Computed values

Formula, Space group, Case, Theory, Unit-cell edge length a [Å], Cell parameter along the c axis [Å], Average bond length at the dopant site (6 nearest neighbors) [Å], Volume change per atom [%]
θ-MnN, "I4/mmm, #139", "substitutional vanadium impurity at the manganese site, 1/16 substitution", DFT-r2SCAN, 2.969, 4.157, 2.109, -0.398